compound	functional	Bayesian error estimate σ for the adsorption energy of hydrogen (BEEF-vdW) [eV]	BEEF-vdW ensemble spread in ΔE<sub>ads</sub>(CO) [eV]	Bayesian error estimate (BEEF-vdW) for the difference in hydrogen and CO adsorption energies [eV]
(112) orthorhombic Mo<sub>2</sub>NiB<sub>2</sub> surface	the study of adsorption in BEEF-vdW (on RPBE's structures)	0.07	0.16	0.10